Compound	Case	Theory	Remark	Result
N adatom on freestanding monolayer MoS2	0.72/nm² coverage	ωB97M-V//r2SCAN+rVV10	not checked against measurements	adsorption energy, negative when adsorption is favourable -0.69 eV; E(adsorbate/surface) − E(surface) − ½E(N2) 4.32 eV
bare Cu(111) surface	RuO4 adsorbed on a full inhibitor layer of pivalic acid (bound by tBuCOOH → C5H9O2* + ½ H2; 3.4 per nm²), less one molecule per cell,, simulation cell cross-section 1.48 nm²	transition-state theory on rev-vdW-DF2//r2SCAN+rVV10	not checked against measurements; the inhibitors move aside, over an unknown barrier; with estimated vibrations	Arrhenius E_des for intact molecular desorption at 250 °C 3.03 eV; base-10 logarithm of the rate constant for desorption of the intact molecule in s⁻¹ at 150 °C -19.1; base-10 logarithm of the rate constant for desorption of the intact molecule in s⁻¹ at 250 °C -12.1; base-10 logarithm of the rate constant for desorption of the intact molecule in s⁻¹ at 350 °C -7.5